When In2GaAlO6 [R3] is calculated with r2SCAN+rVV10, the computed band gap E_g is 2.81 eV. When EuOs4P12 [Im-3] is calculated with PBE+U, the mean atomic volume is 15.8 Å³ per atom. When Zr2N2ClBr [Pmm2] (+1.6% biaxial strain in the (001) plane, other dimensions held) is calculated with PBE+D3(BJ), the ε_s is 19.4. We ran r2SCAN on a sheet of GeSSe and found that its computed band gap E_g is 0.41 eV. We ran r2SCAN on GaAl2PAs2 [I-4m2] ((001) biaxial strain, ε = +3%) and found that its computed band gap E_g is 1.43 eV. When Ca8ZnSnO10 [R-3m] is calculated with MACE-MPA-0 (machine-learned potential), the formation enthalpy is -2.70 eV atom⁻¹. When HfNiSi [F-43m] is calculated with r2SCAN, the mean atomic volume is 15.8 Å³ per atom. We ran PET-MAD-S 1.6 (machine-learned potential) on wurtzite CdS [P63mc] and found that its lowest ω_opt(Γ) (< 0 if imaginary) is 39.33 cm-1.